Calculated properties

formula, case, functional, remark, result
Sb2Te3, "recoiling Sb atom, tetradymite structure, bonded to 6 Te, 140-atom cell at 0 K, at r2SCAN+rVV10's lattice, kicked about 3° off [0001], 53° from pointing at a bonded neighbour, on a line that passes 2.2 Å from the Te atom 4.8 Å ahead", r2SCAN molecular dynamics, not checked against measurements; an atom ends near the limit at which its site counts as vacant, displacement threshold energy E_d for creating a Frenkel pair of any atom 4.19 eV
MoS2, "recoiling Mo atom, 2H polytype, bonded to 6 S, 150-atom cell at 0 K, at r2SCAN+rVV10's lattice, kicked about 3° off [10-10], 65° from pointing at a bonded neighbour, on a line that passes 1.4 Å from the Mo atom 2.8 Å ahead", r2SCAN molecular dynamics, not checked against measurements, displacement threshold energy E_d for creating a stable defect of any kind 49.1 eV; displacement threshold energy E_d for creating a Frenkel pair of any atom 49.1 eV